DFT results

formula & system & method & remark & result \\
\hline
O monovacancy close to the am-Al2O3/beta-Ga2O3(-201) heterointerface & 3-coordinated site (all Al) in amorphous Al2O3, 3.7 Å away from interface 1 & HSE06 & one site in one model; one charge is only metastable; a lower structure may be missing; this method missed its lab check & transition level above valence band of β-Ga2O3 (+2/+1) 4.33 eV; transition level below conduction band of β-Ga2O3 (+2/+1) -0.13 eV; transition level above valence band of amorphous Al2O3 (+2/+1) 3.65 eV; transition level below conduction band of amorphous Al2O3 (+2/+1) 1.79 eV; transition level above valence band of β-Ga2O3 (+2/0) 4.21 eV; transition level below conduction band of β-Ga2O3 (+2/0) -0.01 eV \\
O monovacancy close to the am-SiO2/beta-Ga2O3(-201) heterointerface & site with 3 Ga nearest neighbours, 0.9 Å into β-Ga2O3 from interface 2 & r²SCAN & one site in one model; not converged with the cell's size; the same calculation in HSE06 missed its lab check & transition level above valence band of β-Ga2O3 (+2/0) 1.47 eV \\